First-principles data

Al2GaN3(111) (Cm) by DFT-r2SCAN => surface energy 2.23 J/m^2
Ga3HfZn3(112) (P4/mmm) by DFT-r2SCAN => surface energy 0.87 J/m^2